First-principles data

With DFT (PBEsol), we obtain for the (0 0 1) MnFe3Ni2 surface [C2/m, No. 12] (5.2 Å film) a work function of 4.6 eV. Calculations on a (100) thin film of Ta2WB2 (about 12 Å thick (on the ordered crystal's own axes), with Ti for the outermost Ta) with DFT (PBEsol) yield a density of states within about 0.2 eV of the Fermi level of 0.527 states/eV per atom.